Simulation summary

Q: What does HSE06+D3 give for Bi3SbP4S4 (space group P1, #1) (remark: doubtful: the reference from which the result counts may be unsound)?
A: The mixing energy relative to SbPS and BiPS in the P1 structure is -15.61 meV per atom.

Q: What does N12-SX give for BiSbP2S2 (space group P1, #1) (remark: doubtful: it includes the strain energy of another functional's geometry)?
A: The mixing energy relative to SbPS and BiPS in the P1 structure is -14.74 meV per atom.